Calculated properties

Cd3ZnS3Se [No. 160] / PET-OMat-S (machine-learned potential) / Voigt–Reuss–Hill shear modulus: 20.10 GPa / VRH Young's modulus: 53.59 GPa / C11: 85.50 GPa / C12: 39.26 GPa / C13: 35.27 GPa / C33: 91.71 GPa
cotunnite-type lead dibromide, external pressure of 6 GPa / PBEsol / Voigt–Reuss–Hill shear modulus: 16.73 GPa / VRH Young's modulus: 45.95 GPa / ν_VRH: 0.373 / longitudinal wave velocity of the polycrystalline aggregate: 3.234 km/s / transverse wave speed c_T in a polycrystalline solid: 1.453 km/s
SrGe3Si [No. 107] / PET-MAD-S 1.6 (machine-learned potential) / Voigt–Reuss–Hill shear modulus: 9.96 GPa / VRH Young's modulus: 28.25 GPa / C11: 78.04 GPa / C12: 58.89 GPa / C13: 38.15 GPa / C33: 93.54 GPa
Ba4AsBr2Cl3 [No. 44] / PBEsol / Voigt–Reuss–Hill shear modulus: 11.11 GPa / VRH Young's modulus: 28.66 GPa / max. Γ phonon freq. (computed cell): 163.1 1/cm / Ba4AsBr5–Ba4AsCl5 mixing energy (Immm endmembers as reference): 8.309 meV/atom / ν_VRH: 0.290 / longitudinal wave velocity of the polycrystalline aggregate: 3.054 km/s
In5B2Sb7 [No. 119] / PET-OMat-S (machine-learned potential) / Voigt–Reuss–Hill shear modulus: 21.52 GPa / VRH Young's modulus: 56.02 GPa / C11: 74.23 GPa / C12: 27.95 GPa / C13: 36.29 GPa / C33: 74.20 GPa
Hg4ZnSe2Te3 [No. 44] / Stillinger-Weber (force field) / Voigt–Reuss–Hill shear modulus: 17.02 GPa / VRH Young's modulus: 45.69 GPa / ν_VRH: 0.342 / longitudinal wave velocity of the polycrystalline aggregate: 3.029 km/s / transverse wave speed c_T in a polycrystalline solid: 1.484 km/s / θ_D^el: 159.2 K
Zr2NS [No. 194] / MACE-MPA-0 (machine-learned potential) / Voigt–Reuss–Hill shear modulus: 94.10 GPa / VRH Young's modulus: 236.3 GPa / C11: 266.4 GPa / C12: 93.61 GPa / C13: 105.7 GPa / C33: 315.5 GPa
chalcopyrite beryllium silicon nitride [No. 122] / PET-OMAD-S (machine-learned potential) / Voigt–Reuss–Hill shear modulus: 163.1 GPa / VRH Young's modulus: 393.4 GPa / C11: 351.7 GPa / C12: 147.7 GPa / C13: 156.0 GPa / C33: 385.0 GPa
MgVGe (magnesium vanadium germanide) [No. 129] / PET-MAD-S 1.6 (machine-learned potential) / Voigt–Reuss–Hill shear modulus: 46.99 GPa / VRH Young's modulus: 120.4 GPa / C11: 121.0 GPa / C12: 98.59 GPa / C13: 43.82 GPa / C33: 215.7 GPa
LiZnAsO4 [No. 82] / SevenNet-l3i5+D3(BJ) (machine-learned potential) / Voigt–Reuss–Hill shear modulus: 20.56 GPa / VRH Young's modulus: 55.09 GPa / C11: 73.45 GPa / C12: 41.53 GPa / C13: 53.77 GPa / C33: 74.62 GPa
HfZr2S3Se3 [P3m1] / rVV10 / Voigt–Reuss–Hill shear modulus: 23.37 GPa / VRH Young's modulus: 57.98 GPa / C11: 119.9 GPa / C12: 26.04 GPa / C13: 11.39 GPa
Mg-Sc-Ag compound Mg2ScAg [No. 216] / MACE-MPA-0 (machine-learned potential) / Voigt–Reuss–Hill shear modulus: 27.87 GPa / VRH Young's modulus: 72.24 GPa / C11: 77.57 GPa / C12: 49.78 GPa / C44: 44.27 GPa / ν_VRH: 0.296